Relaxed structures from a DFT study of S on P's site at the P core of the Lomer edge dislocation in GaP (F-43m)

They can include metastable forms and reference structures, such as a clean host or a free molecule. Learned potentials proposed many of the starting structures, and made any amorphous part.

The defect in the dipole's cell (Ga280P279S, net moment 1 μB), relaxed in r2SCAN:
560
Lattice="19.1433 -19.3605 -1.9294 19.1434 19.3605 1.9258 0 0 15.4207" pbc="T T T"
Ga 19.279 -17.183 -0.058
P 17.383 -15.878 0.011
P 21.264 -15.857 -0.021
Ga 19.661 -11.765 -0.005
Ga 23.504 -11.789 -0.006
Ga 15.91 -11.67 -0.001
Ga 12.148 -11.51 0
P 21.597 -10.383 -0.003
P 25.5 -10.449 -0.004
P 10.209 -10.255 0
P 14.078 -10.261 -0.001
P 17.821 -10.335 -0.001
Ga 8.291 -6.411 0
Ga 12.117 -6.413 -0.001
Ga 15.87 -6.309 -0.001
Ga 19.591 -6.22 -0.002
Ga 23.449 -6.206 -0.003
Ga 31.303 -6.158 -0.018
Ga 27.376 -6.127 -0.003
P 10.204 -5.158 0
P 6.455 -5.019 0.001
P 13.953 -5.024 -0.001
P 17.655 -4.84 -0.002
P 21.467 -4.826 -0.002
P 25.353 -4.77 -0.002
P 33.314 -4.819 -0.03
P 29.346 -4.664 -0.003
Ga 8.997 -1.188 -0.001
Ga 11.418 -1.189 0
Ga 5.327 -0.787 0.001
Ga 15.09 -0.791 -0.001
Ga 1.471 -0.704 0.001
Ga 18.946 -0.714 -0.001
Ga 22.832 -0.669 -0.001
Ga 35.849 -0.685 0.013
Ga 26.783 -0.576 -0.001
Ga 31.912 -0.586 0
S 19.003 -18.421 1.927
Ga 17.594 -14.5 1.926
Ga 21.427 -14.51 1.926
P 23.432 -13.179 1.926
P 19.552 -13.131 1.926
P 15.84 -12.996 1.926
Ga 10.206 -8.963 1.927
Ga 14.067 -8.967 1.927
Ga 17.823 -8.995 1.926
Ga 21.599 -8.994 1.925
Ga 25.487 -9.019 1.925
P 8.271 -7.702 1.928
P 12.14 -7.703 1.927
P 15.946 -7.625 1.926
P 19.689 -7.589 1.926
P 23.531 -7.61 1.925
P 27.418 -7.564 1.925
Ga 10.202 -3.878 1.927
Ga 6.568 -3.71 1.928
Ga 13.836 -3.716 1.926
Ga 17.463 -3.482 1.926
Ga 21.283 -3.451 1.926
Ga 25.22 -3.372 1.926
Ga 33.426 -3.431 1.888
Ga 29.343 -3.228 1.926
P 8.446 -2.424 1.927
P 11.961 -2.43 1.927
P 4.91 -2.119 1.931
P 15.494 -2.128 1.926
P 19.282 -2.065 1.926
P 35.467 -2.116 1.879
P 23.141 -2.032 1.926
P 27.147 -1.928 1.927
P 31.536 -1.943 1.923
Ga 7.878 1.835 1.925
Ga 12.56 1.83 1.927
Ga 3.925 2.026 1.917
Ga 16.532 2.011 1.926
Ga 20.391 2.059 1.926
Ga 24.178 2.12 1.926
Ga 34.543 2.088 1.937
Ga 27.702 2.577 1.927
Ga 31.011 2.562 1.936
P 10.215 2.985 1.926
P 6.014 3.34 1.925
P 14.428 3.328 1.927
P 18.377 3.439 1.926
P 22.195 3.492 1.926
P 25.759 3.775 1.924
P 32.963 3.752 1.93
P 29.362 4.115 1.927
Ga 8.273 7.416 1.925
Ga 12.148 7.411 1.926
Ga 16.067 7.552 1.926
Ga 19.904 7.588 1.926
Ga 23.65 7.693 1.926
Ga 27.412 7.856 1.926
P 10.208 8.877 1.926
P 14.067 8.897 1.926
P 17.966 8.97 1.927
P 21.738 9.026 1.926
P 25.48 9.104 1.926
Ga 16.099 13.139 1.922
Ga 19.96 13.139 1.926
Ga 23.675 13.066 1.932
P 18.081 14.526 1.924
P 21.886 14.54 1.937
P 17.383 -15.877 3.841
Ga 19.279 -17.182 3.912
P 21.264 -15.856 3.873
Ga 19.661 -11.765 3.857
Ga 23.505 -11.788 3.857
Ga 15.91 -11.67 3.853
Ga 12.148 -11.51 3.853
P 21.597 -10.383 3.854
P 25.501 -10.448 3.854
P 10.209 -10.255 3.854
P 14.078 -10.262 3.854
P 17.821 -10.335 3.854
Ga 8.29 -6.411 3.855
Ga 12.116 -6.412 3.854
Ga 15.87 -6.309 3.854
Ga 19.591 -6.22 3.854
Ga 23.449 -6.206 3.853
Ga 27.377 -6.127 3.853
Ga 31.312 -6.143 3.853
P 10.203 -5.158 3.855
P 6.454 -5.019 3.855
P 13.953 -5.024 3.854
P 17.655 -4.84 3.854
P 21.467 -4.826 3.853
P 25.353 -4.771 3.853
P 33.323 -4.789 3.853
P 29.345 -4.663 3.853
Ga 9.001 -1.189 3.855
Ga 11.421 -1.191 3.855
Ga 35.739 -0.878 3.851
Ga 5.345 -0.783 3.855
Ga 15.09 -0.791 3.854
Ga 1.527 -0.671 3.855
Ga 18.944 -0.714 3.854
Ga 22.827 -0.669 3.853
Ga 26.775 -0.572 3.853
Ga 31.929 -0.593 3.852
P 7.44 0.523 3.855
P 12.99 0.514 3.854
P 3.559 0.695 3.856
P 16.895 0.665 3.854
P 20.769 0.713 3.854
P 34.056 0.74 3.852
P 24.652 0.785 3.853
P 28.217 1.298 3.853
P 30.47 1.273 3.853
Ga 10.214 4.451 3.855
Ga 6.167 4.722 3.855
Ga 14.267 4.711 3.854
Ga 18.165 4.806 3.854
Ga 21.978 4.853 3.854
Ga 25.661 5.095 3.853
Ga 33.049 5.083 3.853
Ga 29.354 5.364 3.853
P 8.257 5.973 3.855
P 12.171 5.967 3.854
P 16.155 6.156 3.854
P 20.017 6.22 3.854
P 23.723 6.368 3.853
P 27.421 6.572 3.853
P 31.29 6.566 3.853
Ga 10.204 10.32 3.854
Ga 14.07 10.329 3.853
Ga 17.958 10.36 3.854
Ga 21.732 10.367 3.854
Ga 25.486 10.398 3.854
P 16.023 11.741 3.854
P 23.606 11.743 3.855
P 12.133 11.784 3.852
P 19.864 11.771 3.855
Ga 18.236 15.904 3.853
Ga 22.064 15.908 3.866
P 20.232 17.337 3.871
P 18.797 -18.633 5.75
Ga 17.591 -14.511 5.778
Ga 21.43 -14.513 5.808
P 23.431 -13.177 5.79
P 19.55 -13.135 5.783
P 15.842 -13 5.778
Ga 10.206 -8.963 5.781
Ga 14.067 -8.968 5.781
Ga 17.822 -8.995 5.782
Ga 21.599 -8.994 5.783
Ga 25.487 -9.019 5.783
P 8.271 -7.702 5.782
P 12.14 -7.703 5.782
P 15.945 -7.625 5.782
P 19.689 -7.589 5.782
P 23.53 -7.61 5.781
P 27.418 -7.563 5.782
Ga 10.202 -3.879 5.782
Ga 6.569 -3.71 5.782
Ga 13.836 -3.716 5.782
Ga 17.463 -3.482 5.781
Ga 21.283 -3.451 5.781
Ga 25.22 -3.371 5.78
Ga 33.426 -3.431 5.817
Ga 29.343 -3.227 5.779
P 8.446 -2.424 5.782
P 11.961 -2.43 5.783
P 4.91 -2.119 5.779
P 15.494 -2.128 5.782
P 19.282 -2.065 5.781
P 35.468 -2.115 5.824
P 23.141 -2.032 5.781
P 27.146 -1.928 5.779
P 31.536 -1.942 5.783
Ga 7.878 1.836 5.785
Ga 12.561 1.83 5.782
Ga 3.925 2.027 5.794
Ga 16.532 2.012 5.782
Ga 20.391 2.059 5.781
Ga 24.178 2.12 5.781
Ga 34.544 2.088 5.767
Ga 27.702 2.577 5.779
Ga 31.011 2.561 5.769
P 10.215 2.985 5.783
P 6.014 3.341 5.785
P 14.428 3.328 5.782
P 18.376 3.439 5.782
P 22.195 3.492 5.782
P 25.759 3.775 5.782
P 32.963 3.752 5.775
P 29.362 4.114 5.778
Ga 8.273 7.416 5.784
Ga 12.148 7.412 5.782
Ga 16.066 7.552 5.782
Ga 19.903 7.588 5.782
Ga 23.65 7.693 5.781
Ga 27.412 7.856 5.78
P 10.208 8.877 5.782
P 14.066 8.898 5.782
P 17.965 8.97 5.782
P 21.737 9.026 5.781
P 25.48 9.103 5.781
Ga 16.092 13.146 5.782
Ga 19.956 13.143 5.782
Ga 23.677 13.062 5.781
P 18.075 14.531 5.782
P 21.887 14.532 5.781
Ga 19.172 -17.297 7.7
P 17.366 -15.867 7.707
P 21.19 -15.912 7.708
Ga 19.657 -11.766 7.71
Ga 23.504 -11.789 7.717
Ga 15.91 -11.674 7.707
Ga 12.148 -11.511 7.707
P 21.595 -10.384 7.71
P 25.499 -10.448 7.712
P 10.209 -10.256 7.708
P 14.079 -10.264 7.708
P 17.819 -10.335 7.709
Ga 8.291 -6.412 7.71
Ga 12.117 -6.414 7.71
Ga 15.869 -6.31 7.71
Ga 19.59 -6.219 7.709
Ga 23.448 -6.206 7.709
Ga 31.303 -6.157 7.723
Ga 27.377 -6.126 7.709
P 10.204 -5.159 7.71
P 6.455 -5.019 7.709
P 13.953 -5.024 7.71
P 17.655 -4.84 7.709
P 21.466 -4.826 7.709
P 25.353 -4.77 7.708
P 33.314 -4.818 7.735
P 29.347 -4.663 7.708
Ga 8.997 -1.188 7.71
Ga 11.418 -1.189 7.71
Ga 5.328 -0.787 7.71
Ga 15.09 -0.791 7.709
Ga 1.472 -0.704 7.71
Ga 18.946 -0.714 7.709
Ga 22.832 -0.669 7.708
Ga 35.85 -0.685 7.691
Ga 26.783 -0.576 7.707
Ga 31.912 -0.586 7.705
P 7.429 0.519 7.709
P 12.989 0.514 7.71
P 3.526 0.675 7.71
P 16.896 0.665 7.709
P 20.771 0.713 7.709
P 24.658 0.785 7.709
P 34.042 0.784 7.707
P 28.232 1.294 7.706
P 30.473 1.292 7.706
Ga 10.213 4.451 7.712
Ga 6.164 4.722 7.716
Ga 14.267 4.711 7.71
Ga 18.165 4.806 7.709
Ga 21.978 4.853 7.709
Ga 25.66 5.096 7.709
Ga 33.049 5.081 7.701
Ga 29.355 5.364 7.704
P 8.255 5.972 7.712
P 12.171 5.967 7.71
P 16.154 6.156 7.709
P 20.017 6.22 7.709
P 23.722 6.368 7.709
P 27.422 6.572 7.707
P 31.291 6.565 7.705
Ga 10.204 10.32 7.711
Ga 14.07 10.329 7.711
Ga 17.958 10.36 7.709
Ga 21.732 10.367 7.708
Ga 25.486 10.398 7.708
P 16.023 11.741 7.71
P 23.606 11.743 7.707
P 12.133 11.784 7.712
P 19.864 11.771 7.708
Ga 18.237 15.904 7.71
Ga 22.064 15.908 7.697
P 20.232 17.337 7.691
P 18.787 -18.643 9.636
Ga 17.586 -14.507 9.636
Ga 21.399 -14.547 9.636
P 23.41 -13.196 9.636
P 19.544 -13.137 9.636
P 15.837 -12.997 9.637
Ga 10.207 -8.965 9.637
Ga 14.068 -8.971 9.637
Ga 17.821 -8.995 9.637
Ga 21.597 -8.993 9.636
Ga 25.488 -9.016 9.636
P 8.272 -7.703 9.637
P 12.141 -7.705 9.637
P 15.945 -7.625 9.637
P 19.688 -7.589 9.636
P 23.53 -7.61 9.636
P 27.419 -7.562 9.636
Ga 10.206 -3.88 9.637
Ga 6.575 -3.712 9.638
Ga 13.837 -3.715 9.637
Ga 17.464 -3.482 9.636
Ga 21.285 -3.451 9.636
Ga 25.223 -3.372 9.635
Ga 33.471 -3.385 9.634
Ga 29.349 -3.23 9.634
P 8.45 -2.426 9.637
P 11.962 -2.428 9.637
P 4.917 -2.124 9.637
P 15.495 -2.128 9.637
P 19.284 -2.064 9.636
P 23.144 -2.032 9.636
P 35.555 -2.036 9.632
P 27.153 -1.928 9.635
P 31.548 -1.934 9.636
Ga 7.862 1.833 9.638
Ga 12.558 1.83 9.637
Ga 3.89 2.019 9.64
Ga 16.532 2.011 9.636
Ga 20.391 2.059 9.636
Ga 24.177 2.119 9.636
Ga 34.529 2.116 9.634
Ga 27.702 2.575 9.634
Ga 31.001 2.571 9.634
P 10.209 2.983 9.637
P 5.993 3.333 9.638
P 14.427 3.328 9.637
P 18.376 3.439 9.637
P 22.195 3.492 9.636
P 25.759 3.772 9.636
P 32.945 3.768 9.635
P 29.353 4.12 9.635
Ga 8.271 7.416 9.64
Ga 12.147 7.411 9.638
Ga 16.067 7.552 9.637
Ga 19.904 7.588 9.636
Ga 23.65 7.693 9.636
Ga 27.412 7.856 9.634
P 10.207 8.877 9.639
P 14.066 8.897 9.638
P 17.966 8.97 9.637
P 21.737 9.027 9.636
P 25.48 9.103 9.635
Ga 16.099 13.139 9.642
Ga 19.96 13.14 9.637
Ga 23.675 13.066 9.63
P 18.081 14.526 9.639
P 21.886 14.539 9.626
Ga 19.172 -17.298 11.573
P 17.366 -15.868 11.566
P 21.19 -15.912 11.564
Ga 19.656 -11.767 11.562
Ga 23.503 -11.79 11.555
Ga 15.91 -11.674 11.566
Ga 12.147 -11.51 11.567
P 21.594 -10.385 11.562
P 25.499 -10.449 11.56
P 10.209 -10.255 11.566
P 14.078 -10.263 11.566
P 17.819 -10.336 11.564
Ga 8.294 -6.413 11.565
Ga 12.118 -6.414 11.564
Ga 15.87 -6.309 11.564
Ga 19.591 -6.219 11.564
Ga 23.45 -6.206 11.563
Ga 27.379 -6.127 11.563
Ga 31.318 -6.137 11.563
P 10.206 -5.159 11.565
P 6.458 -5.021 11.565
P 13.954 -5.024 11.565
P 17.656 -4.84 11.564
P 21.468 -4.826 11.564
P 25.355 -4.77 11.563
P 33.344 -4.779 11.563
P 29.351 -4.66 11.563
Ga 8.997 -1.187 11.565
Ga 11.418 -1.189 11.565
Ga 5.324 -0.787 11.566
Ga 15.091 -0.791 11.564
Ga 1.467 -0.709 11.566
Ga 18.947 -0.714 11.564
Ga 22.832 -0.669 11.564
Ga 35.87 -0.676 11.562
Ga 26.784 -0.576 11.563
Ga 31.92 -0.58 11.563
P 7.426 0.517 11.565
P 12.989 0.514 11.565
P 3.519 0.671 11.566
P 16.896 0.665 11.564
P 20.772 0.712 11.564
P 24.659 0.785 11.564
P 34.047 0.782 11.562
P 28.231 1.294 11.563
P 30.472 1.292 11.563
Ga 10.209 4.449 11.565
Ga 6.153 4.717 11.565
Ga 14.266 4.71 11.564
Ga 18.165 4.806 11.564
Ga 21.978 4.852 11.564
Ga 25.66 5.094 11.563
Ga 33.042 5.09 11.563
Ga 29.35 5.367 11.563
P 8.248 5.967 11.564
P 12.168 5.964 11.564
P 16.154 6.155 11.564
P 20.018 6.22 11.564
P 23.723 6.368 11.563
P 27.418 6.575 11.564
P 31.285 6.571 11.563
Ga 10.201 10.315 11.571
Ga 14.072 10.326 11.567
Ga 17.961 10.358 11.566
Ga 21.735 10.366 11.564
Ga 25.486 10.4 11.561
P 16.027 11.737 11.569
P 23.606 11.746 11.559
P 12.13 11.775 11.575
P 19.867 11.77 11.565
Ga 18.269 15.906 11.562
Ga 22.088 15.885 11.562
P 20.268 17.303 11.561
P 18.796 -18.633 13.524
Ga 17.591 -14.511 13.495
Ga 21.429 -14.513 13.465
P 23.43 -13.178 13.482
P 19.549 -13.135 13.49
P 15.842 -13 13.496
Ga 10.206 -8.963 13.493
Ga 14.067 -8.968 13.492
Ga 17.823 -8.995 13.491
Ga 21.599 -8.994 13.489
Ga 25.486 -9.02 13.488
P 8.271 -7.702 13.494
P 12.14 -7.704 13.493
P 15.946 -7.625 13.492
P 19.689 -7.589 13.491
P 23.53 -7.61 13.49
P 27.418 -7.565 13.49
Ga 10.206 -3.88 13.492
Ga 6.575 -3.712 13.492
Ga 13.837 -3.715 13.492
Ga 17.464 -3.482 13.491
Ga 21.285 -3.451 13.491
Ga 25.223 -3.372 13.491
Ga 33.471 -3.385 13.492
Ga 29.349 -3.23 13.492
P 8.45 -2.426 13.492
P 11.962 -2.428 13.493
P 4.917 -2.124 13.494
P 15.496 -2.128 13.492
P 19.284 -2.065 13.492
P 23.144 -2.032 13.491
P 35.555 -2.036 13.493
P 27.153 -1.928 13.491
P 31.548 -1.934 13.49
Ga 7.862 1.833 13.492
Ga 12.558 1.83 13.492
Ga 3.89 2.019 13.491
Ga 16.532 2.011 13.492
Ga 20.391 2.059 13.492
Ga 24.177 2.119 13.492
Ga 34.529 2.116 13.49
Ga 27.702 2.575 13.492
Ga 31.001 2.572 13.492
P 10.209 2.983 13.492
P 5.993 3.333 13.492
P 14.427 3.328 13.492
P 18.376 3.439 13.492
P 22.195 3.492 13.492
P 25.759 3.773 13.491
P 32.945 3.768 13.491
P 29.353 4.12 13.491
Ga 8.268 7.411 13.49
Ga 12.147 7.408 13.492
Ga 16.068 7.549 13.492
Ga 19.906 7.587 13.492
Ga 23.651 7.693 13.491
Ga 27.411 7.858 13.492
P 10.203 8.868 13.492
P 14.067 8.893 13.492
P 17.968 8.967 13.492
P 21.739 9.026 13.491
P 25.479 9.107 13.492
Ga 16.107 13.146 13.492
Ga 19.964 13.14 13.492
Ga 23.683 13.057 13.491
P 18.087 14.533 13.492
P 21.896 14.528 13.492
P 7.429 0.519 15.421
P 12.989 0.514 15.42
P 3.525 0.674 15.421
P 16.896 0.665 15.419
P 20.771 0.713 15.419
P 24.658 0.785 15.419
P 34.042 0.784 15.418
P 28.232 1.294 15.42
P 30.473 1.292 15.42
Ga 10.212 4.45 15.418
Ga 6.163 4.721 15.415
Ga 14.267 4.711 15.42
Ga 18.165 4.806 15.42
Ga 21.978 4.853 15.419
Ga 25.66 5.096 15.418
Ga 33.049 5.082 15.425
Ga 29.354 5.365 15.422
P 8.254 5.97 15.419
P 12.17 5.965 15.42
P 16.155 6.155 15.42
P 20.018 6.22 15.42
P 23.723 6.369 15.418
P 27.421 6.573 15.419
P 31.29 6.565 15.421
Ga 10.201 10.314 15.414
Ga 14.071 10.326 15.417
Ga 17.961 10.358 15.418
Ga 21.734 10.366 15.419
Ga 25.485 10.4 15.421
P 16.026 11.737 15.416
P 23.605 11.746 15.423
P 12.129 11.774 15.409
P 19.867 11.77 15.419
Ga 18.269 15.906 15.422
Ga 22.088 15.885 15.421
P 20.268 17.303 15.422
